DFT results

crystal & symmetry & case & theory & remark & surface energy [J/m2] \\
\hline
YbNiSb (ytterbium nickel antimonide) & F-43m, #216 & (2 1 0) facet & r2SCAN+rVV10 & - & 1.42 \\
LiGa3As2Te2 (1 0 0) surface & P-4m2, #115 & - & r2SCAN+rVV10 & may be polar & 0.66 \\
TiTc & Pm-3m & (221) surface & DFT (r2SCAN) & - & 2.88 \\
CdSnSbP (1 0 -1) surface & Cc, #9 & - & r2SCAN+rVV10 & - & 0.59 \\
Ni2B (nickel boride) & I4/mcm, #140 & (3 1 2) facet, nonmagnetic calculation & RPBE & - & 2.00 \\
InGaN2 & Pna21 & (120) surface & DFT (r2SCAN) & - & 1.61 \\
NaBa16Cu31O32 (sodium barium copper oxide) & C2/m, #12 & (1 0 -1) facet & DFT (r2SCAN) & may be polar & 0.83 \\
intermetallic HfCu2 (10-12) surface & P6/mmm, #191 & - & DFT (r2SCAN) & - & 1.93 \\
CrVO4-type VPO4 & Cmcm & (010) surface & r2SCAN+U+rVV10 & - & 1.12 \\
intermetallic Li2CuSn (1 1 1) surface & F-43m, #216 & - & DFT (r2SCAN) & - & 0.66 \\
cubic Laves phase NdIr2 (3 3 1) surface & - & - & DFT (r2SCAN) & - & 1.94 \\
VNi & I41/amd & (213) surface & DFT (r2SCAN) & - & 2.54 \\
MgHg2Se3 & Imm2 & (010) surface & r2SCAN+rVV10 & - & 0.31 \\
MoIn3Al8Sb12 (molybdenum indium aluminum antimonide) & P1, #1 & (1 -1 1) facet & DFT (r2SCAN) & - & 0.65 \\
RhCd8In15Ge8As32 (0 0 1) surface & P1, #1 & - & r2SCAN+rVV10 & - & 0.81 \\
CrSnO2 & R-3m & (01-18) surface & DFT (r2SCAN) & - & 0.66 \\
CaSb2O6 (2 0 1) surface & P42/mnm, #136 & - & r2SCAN+rVV10 & - & 1.36 \\
LiBSe2 (2 1 1) surface & I-42d, #122 & - & DFT (r2SCAN) & - & 0.37 \\
D03 Fe3Co (1 1 0) surface & Fm-3m, #225 & - & DFT (r2SCAN) & - & 2.60 \\
Ni3Sn & P63/mmc & (0001) surface, no spin & DFT (r2SCAN) & - & 1.56 \\
AgBi3 & Imm2 & (051) surface & r2SCAN+rVV10 & - & 0.49 \\
intermetallic Ru5Ir3 (0 1 1) surface & Pmm2, #25 & - & DFT (r2SCAN) & - & 3.11 \\
Ti3P-type Ta3Ge (1 1 0) surface & - & - & DFT (r2SCAN) & - & 2.07 \\
CuMg2AlSe4 (copper magnesium aluminum selenide) & Pmn21, #31 & (1 0 0) facet & r2SCAN+rVV10 & - & 0.59 \\
pyrophanite (MnTiO3) & R-3 & (10-17) surface & DFT (r2SCAN) & - & 0.94 \\
CsBaI3 (cesium barium iodide) & Cmcm, #63 & (1 3 0) facet & r2SCAN+rVV10 & - & 0.21 \\
YAl3N4 (yttrium aluminum nitride) & Cm, #8 & (1 1 -1) facet & DFT (LDA) & - & 1.56 \\
MgPdF6 & R-3 & (01-12) surface & r2SCAN+rVV10 & - & 0.57 \\
Sc3Ge2 (scandium germanide) & P4/mbm, #127 & (2 2 1) facet & DFT (r2SCAN) & - & 1.31 \\
intermetallic Nb2Be3Al (20-23) surface & P63/mmc, #194 & - & DFT (r2SCAN) & - & 2.68 \\
K5CuSb2 (potassium copper antimonide) & R-3m, #166 & (0001) facet & DFT (r2SCAN) & may be polar & 0.34 \\
LiNbO3-type LiTaO3 (02-21) surface & - & - & r2SCAN+rVV10 & - & 1.61 \\